r2SCAN meta-GGA predicts that BeCdZn2S4 (space group R3m) (+1.5% biaxial strain in the (0001) plane) has an energy relative to the unstrained cell of 3.710 meV/atom and a mean in-plane stress, positive in tension of 1.979 GPa.

HSE06 hybrid DFT gives ThSi2-type YSi2 (ε_[100] = -3%, uniaxial) (remark: doubtful) an energy relative to the unstrained cell of 6.940 meV/atom.

PET-MAD-S 1.6+D3(BJ) (machine-learned potential) gives Mg3V2O8 (space group #64) (+0.5% (001) biaxial strain) an energy relative to the unstrained cell of 0.370 meV/atom and a mean in-plane stress, positive in tension of 1.098 GPa.

MACE-MPA-0 (machine-learned potential) gives beta-Y2Si2O7 (space group #12) (+2% biaxial strain parallel to (001), zero out-of-plane strain) an energy relative to the unstrained cell of 10.01 meV/atom and a mean in-plane stress, positive in tension of 5.774 GPa.

rigid-ion Morse (force field) predicts that CaAl2O4 (space group #11) (ε_[100] = +2.4%, uniaxial) has an energy relative to the unstrained cell of 5.737 meV/atom and a uniaxial stress, positive in tension of 7.361 GPa.

GGA-PBEsol gives ZrMnCoGe (space group #216) (+1.5% (001) biaxial strain) an energy relative to the unstrained cell of 6.595 meV/atom and a mean in-plane stress, positive in tension of 5.214 GPa.

r²SCAN+D3(BJ)-ATM gives AgCuCdSnSeS3 (space group P1) (-3% biaxial strain in the (010) plane) an energy relative to the unstrained cell of 9.367 meV/atom and a mean in-plane stress, positive in tension of -2.127 GPa.

r2SCAN meta-GGA gives Ba4N2HBr (space group #166) (+1.5% (0001) biaxial strain) an energy relative to the unstrained cell of 2.843 meV/atom and a mean in-plane stress, positive in tension of 1.123 GPa.

GGA-PBEsol predicts that Li6YLuAs4 (space group #12) (+2% (100) biaxial strain) has an energy relative to the unstrained cell of 5.946 meV/atom and a mean in-plane stress, positive in tension of 2.756 GPa.

PET-OMAD-S (machine-learned potential) gives rock-salt MgSe (space group Fm-3m) (-3% uniaxial strain along [111]) an energy relative to the unstrained cell of 5.764 meV/atom and a uniaxial stress, positive in tension of -3.025 GPa.

GGA-PBEsol predicts that Ag2O3 (space group Fdd2) (+3% uniaxial strain along [001], other dimensions held) has an energy relative to the unstrained cell of 2.515 meV/atom and a uniaxial stress, positive in tension of 2.078 GPa.

r2SCAN meta-GGA gives Cs2GeCl5Br (space group #107) (ε_[110] = +1.6%, uniaxial) an energy relative to the unstrained cell of 0.328 meV/atom and a uniaxial stress, positive in tension of 0.209 GPa.

GGA-PBEsol gives MgCu2SnSe4 (space group I-4) (+4.5% shear strain between [110] and [001]) an energy relative to the unstrained cell of 4.347 meV/atom and a shear stress of 1.323 GPa.

PET-OMat-S+D3(BJ) (machine-learned potential) predicts that cubic SrCl2 (-2.4% (111) biaxial strain) has an energy relative to the unstrained cell of 4.489 meV/atom and a mean in-plane stress, positive in tension of -1.009 GPa.

spline MEAM (force field) gives hexagonal diamond Si (+2% biaxial strain parallel to (11-20), zero out-of-plane strain) an energy relative to the unstrained cell of 13.00 meV/atom and a mean in-plane stress, positive in tension of 4.962 GPa.

GGA-PBEsol predicts that zinc-blende CdS (ε_[001] = -1%, uniaxial) has an energy relative to the unstrained cell of 0.237 meV/atom and a uniaxial stress, positive in tension of -0.289 GPa.

MACE-MPA-0 (machine-learned potential) predicts that CuPt-ordered In0.5Al0.5P (ε_[0001] = -1%, uniaxial) has an energy relative to the unstrained cell of 0.974 meV/atom and a uniaxial stress, positive in tension of -1.323 GPa.

r2SCAN meta-GGA predicts that BaTa2As2O11 (space group #166) (+1.2% (11-20) biaxial strain) has an energy relative to the unstrained cell of 2.036 meV/atom and a mean in-plane stress, positive in tension of 1.723 GPa.

PET-MAD-S 1.6+D3(BJ) (machine-learned potential) gives ordered Sc2Se1.5S0.5Te (space group #5) (+2% biaxial strain parallel to (010), zero out-of-plane strain) an energy relative to the unstrained cell of 8.998 meV/atom and a mean in-plane stress, positive in tension of 2.665 GPa.

SevenNet-l3i5 (machine-learned potential) gives NbCr2C2 (space group R-3m) (+1.5% uniaxial strain along [1-100], other dimensions held) an energy relative to the unstrained cell of 2.576 meV/atom and a uniaxial stress, positive in tension of 5.113 GPa.

MACE-MPA-0 (machine-learned potential) gives HfZr2N (space group #5) (ε_[100] = +0.5%, uniaxial) an energy relative to the unstrained cell of 0.228 meV/atom and a uniaxial stress, positive in tension of 0.818 GPa.

PET-OMAD-S (machine-learned potential) predicts that MgCu4Sn (space group F-43m) (+1% biaxial strain in the (001) plane) has an energy relative to the unstrained cell of 1.355 meV/atom and a mean in-plane stress, positive in tension of 1.531 GPa.

HSE06 hybrid DFT gives B4N2PAs (space group #156) (sheared by +0.75% between the [11-20] and [0001] axes) an energy relative to the unstrained cell of 0.256 meV/atom and a shear stress of 1.198 GPa.

MEAM (force field) gives cubic AlN (space group #216) (sheared by +1.2% between the [001] and [110] axes) an energy relative to the unstrained cell of 0.459 meV/atom and a shear stress of 1.179 GPa.